First-principles data

- Hf3GeC [Cmcm]: DFT-r2SCAN heat of formation -0.9 eV/atom